First-principles data

r²SCAN run on AlAs (aluminum arsenide) (F-43m, no. 216), Zn interstitial at the Al-core 90° Shockley partial dislocation, Burgers vector 1/6⟨112⟩, line along ⟨110⟩, glide plane (111), core structure: glide set, with the double-period reconstruction, one defect per 16.1 Å of line finished: shortest interatomic distance to Zn at the core in charge state +2 = 2.44 Å, Loewdin partial charge of the zinc atom at the dislocation core, for overall defect charge +2 = 1.24 e, distance of the lowest-energy site from the dislocation core centre, charge state +2 = 1.3 Å, Voronoi excess volume, before segregation, of its most favourable core site at charge +2 = 1.3 %
r²SCAN run on AlP (aluminum phosphide) (F-43m, no. 216), Zn_Al substitutional defect at a 30° Shockley partial with P core, Burgers vector 1/6⟨112⟩, line along ⟨110⟩, glide plane (111), core structure: glide set, with its core atoms paired along the line, one defect per 15.5 Å of line finished: shortest interatomic distance to Zn at the core in charge state -1 = 2.38 Å, Loewdin partial charge of the zinc atom at the dislocation core, for overall defect charge -1 = 1.27 e, distance of the lowest-energy site from the dislocation core centre, charge state -1 = 1.8 Å, Voronoi excess volume, before segregation, of its most favourable core site at charge -1 = 8.7 %